{"formula": "Ba1 Ca1 Hf2 O6", "sg": "Amm2, orthorhombic", "case": "on the lattice of CaPbHf2O6", "xc": "r2SCAN", "remark": "doubtful", "reciprocal of the direction-averaged inverse hole effective mass [m_0]": 1.451}
{"formula": "Ba1 Fe2 Hf1 O6", "sg": "P4/mmm, tetragonal", "xc": "SCAN", "density of states N(E) averaged over approximately EF ± 0.2 eV [states/eV per atom]": 0.438, "spin polarization P close to the Fermi level [%]": -61.97}